First-principles data

With r2SCAN, we obtain for Co₂Ni [Cmcm] an ε1 at 633 nm of -12 and an imaginary dielectric function ε2(633 nm) of 35.

With r2SCAN, we obtain for LaRhZnSi2 [I-4m2] an ε1 at 633 nm of 3.6 and an imaginary dielectric function ε2(633 nm) of 16.

Calculations on Y2PtZn2 [C2/m] with r2SCAN yield an ε1 at 633 nm of -6.8 and an imaginary dielectric function ε2(633 nm) of 14.

Calculations on CaY₂Zn [P4/mmm] with r2SCAN yield an ε1 at 633 nm of -7.1 and an imaginary dielectric function ε2(633 nm) of 17.

Calculations on D03 Fe₃Co with r2SCAN yield an ε1 at 633 nm of -1.9 and an imaginary dielectric function ε2(633 nm) of 22.

Calculations on YAgIn [P-6m2] with r2SCAN yield an ε1 at 633 nm of -3.8 and an imaginary dielectric function ε2(633 nm) of 16.

With r2SCAN, we obtain for CaAgZn [Imm2] an ε1 at 633 nm of -15 and an imaginary dielectric function ε2(633 nm) of 16.

Calculations on VFeZn2 [I4/mmm] with r2SCAN yield an ε1 at 633 nm of 3.2 and an imaginary dielectric function ε2(633 nm) of 20.

Calculations on SrZn₂ [P6/mmm] with r2SCAN yield an ε1 at 633 nm of -12 and an imaginary dielectric function ε2(633 nm) of 6.9.

Calculations on RuRhSi₂ [Cm] with r2SCAN yield an ε1 at 633 nm of 11 and an imaginary dielectric function ε2(633 nm) of 14.

Calculations on Au₂Ge₃ [P6₃/mmc] with r2SCAN yield an ε1 at 633 nm of -21 and an imaginary dielectric function ε2(633 nm) of 25.

With r2SCAN, we obtain for FeCo₂Ni [Cmme] an ε1 at 633 nm of -8.4 and an imaginary dielectric function ε2(633 nm) of 25.